Simulation summary

GeS2 (P4_2/nmc, tetragonal) | HISS | calculated largest energy gap near the Fermi level: 2.848 eV | calculated HOMO-LUMO gap: 2.848 eV [measured: GeS2 (phase not stated): band gap = 3.4 eV]
WP (P-6m2) | hybrid DFT (HSE06) | density of electronic states g(E) within roughly 0.4 eV on either side of the Fermi level: 0.302 states/eV per atom